When C on Al's site in alpha-Al2O3 [R-3c] (net spin 1 μB at charge +2 and 0 μB at charge +1) is calculated with HISS (remark: such barriers missed their lab check, and real ones can be far lower), the hole capture barrier E$_{b}$ (classical, CCD, initial charge state q = +1) is 0.03 eV and the Marcus hole-capture barrier, q = +1 is 0.04 eV.

When the $\mathrm{Sc_{Ga}}$–$\mathrm{P_{N}}$ complex in wurtzite gallium(III) nitride [P6$_{3}$mc] (total magnetic moment 1 μB for q = +1 and 0 μB for q = 0) is calculated with HISS (remark: the pair isn't bound at some charges; such barriers missed their lab check, and real ones can be far lower), the hole capture barrier E$_{b}$ (classical, CCD, initial charge state q = 0) is 0.00 eV and the Marcus hole-capture barrier, q = 0 is 0.00 eV.

When the $\mathrm{Va_{O}}$–$\mathrm{Al_{Ga}}$ complex in β-gallia [C2/m] (3 Ga around the O site (mean 1.91 Å) and 6 O around the Ga site (mean 2.00 Å), M = 0 μ_B for charge +2, 1 μ_B for charge +1, charge +2 in its metastable form) is calculated with DD-r2SCAN (remark: one charge is never the lowest (negative U); the pair isn't bound at some charges; one vibration describes it poorly; from an extrapolated curve; such barriers missed their lab check, and real ones can be far lower), the classical electron capture barrier at charge +2 from the configuration coordinate diagram is 0.07 eV and the Marcus-theory energy barrier to electron capture, initial charge +2 is 0.03 eV.

When $\mathrm{K_{Al}}$ in wurtzite aluminium nitride (total magnetic moment 0 μB for q = +2 and 1 μB for q = +1) is calculated with DFT-r2SCAN (remark: the spin is unsure; may be a broken-symmetry spin state; the carrier changes its orbital on the way; such barriers missed their lab check, and real ones can be far lower), the hole capture barrier E$_{b}$ (classical, CCD, initial charge state q = +1) is 0.08 eV and the Marcus hole-capture barrier, q = +1 is 0.07 eV.

When the $\mathrm{Va_{O}}$–$\mathrm{La_{Zr}}$ complex in hafnium zirconate (HfZrO$_{4}$) [Pc] (O position, neighbour shell 1 Hf + 2 Zr averaging 2.11 Å, spin moment 0 μB at q = +1, 1 μB at q = 0) is calculated with DFT-HSE06 (remark: from an extrapolated curve; such barriers missed their lab check, and real ones can be far lower), the classical electron capture barrier at charge +1 from the configuration coordinate diagram is 0.07 eV.

When the $\mathrm{H_{i}}$–$\mathrm{Va_{Hf}}$ complex in monoclinic hafnium dioxide (total spin moment of 0 μB in the -1 charge state and 1 μB in the -2 charge state, with a metastable structure in the -2 charge state) is calculated with HISS (remark: a lower electronic state was found; one charge is never the lowest (negative U); one vibration describes it poorly; the host also self-traps holes; such barriers missed their lab check, and real ones can be far lower), the hole capture barrier E$_{b}$ (classical, CCD, initial charge state q = -2) is 0.66 eV.

When $\mathrm{Pt_{Zr}}$ in monoclinic zirconium oxide (total magnetic moment 0 μB for q = -2 and 1 μB for q = -3) is calculated with DD-r2SCAN (remark: one charge is never the lowest (negative U); from an extrapolated curve; such barriers missed their lab check, and real ones can be far lower), the classical electron capture barrier at charge -2 from the configuration coordinate diagram is 0.11 eV and the Marcus-theory energy barrier to electron capture, initial charge -2 is 0.12 eV.

When Li on Zn's site next to Sn on Ga's site in InGaZnO4 [P2/m] (with its cations ordered, net spin 1 μB at charge +1 and 0 μB at charge 0) is calculated with DFT-HSE06 (remark: the carrier changes its orbital on the way; such barriers missed their lab check, and real ones can be far lower), the classical electron capture barrier at charge +1 from the configuration coordinate diagram is 0.48 eV.